Computed values

Crystal & Space group & Functional & Bulk modulus B [GPa] \\
\hline
YCd4SbS2O2 & P4/mmm & MACE-MPA-0 (machine-learned potential) & 58 \\
CdMg$_3$SeTe$_3$ & Pmm2, orthorhombic & PET-MAD-S 1.6 (machine-learned potential) & 38 \\
Ga2Al2AsP3 & Fmm2 & PET-OMat-S (machine-learned potential) & 75 \\
W$_2$MoS$_3$Se$_3$ & Cm, monoclinic & MACE-MPA-0+D3(BJ) (machine-learned potential) & 66 \\
barium iron tantalate (Ba$_2$FeTaO$_6$) & P4/mmm, tetragonal & PBE & 135 \\
LiNaAg$_2$O$_2$ & C2/c, monoclinic & PBE & 54 \\
HfZrCN & P3m1, trigonal & PET-MAD-S 1.6 (machine-learned potential) & 222 \\
Lu$_3$InAl$_4$O$_{12}$ & R3, rhombohedral & SevenNet-l3i5 (machine-learned potential) & 154 \\